Computed values

We ran SevenNet-l3i5 (machine-learned potential) on Mn3FeAs4 in Pm and found that its ΔEf is -0.30 eV per atom.
We ran PET-MAD-S 1.6+D3(BJ) (machine-learned potential) on SrNa4Te2F2 in P4/mmm, No. 123 and found that its ΔEf is -1.85 eV per atom.